Ba2SrZn (P4/mmm)
functional: v2-sregTM
N(E) within ~0.4 eV of E_F: 1.148 states/eV per atom

Ti4CoPt3Si4 (Pm)
functional: vdW-DF3-opt2
N(E) within ~0.4 eV of E_F: 0.589 states/eV per atom